Compound, System, Theory, Remark, "H passivation (binding) energy vs. interstitial H at 6.6 Å depth in Si₀.₇₅Ge₀.₂₅, EF − E_VBM = 0 in Si₀.₇₅Ge₀.₂₅, positive if bound [eV]", "Eb (positive = bound) vs. H_i at 6.6 Å depth in Si₀.₇₅Ge₀.₂₅, EF = (EV + EC)/2 of Si₀.₇₅Ge₀.₂₅ [eV]", "Eb (positive = bound) vs. H_i at 6.6 Å depth in Si₀.₇₅Ge₀.₂₅, EF = E_CBM of Si₀.₇₅Ge₀.₂₅ [eV]"
P on Si's site with added H near the interface of HfO2/SiO2 on Si0.75Ge0.25(001) strained to Si, "2.1 Å into the Si0.75Ge0.25 from interface 1, the upper (001) face of Si0.75Ge0.25 against SiO2", r2SCAN, one site in one model; includes a wider rearrangement of the stack; not checked against measurements, 1.61, 2.18, 1.93